First-principles data

[PBEsol] CdZnSiO4 [Imma]: ΔEf = -1.84 eV/atom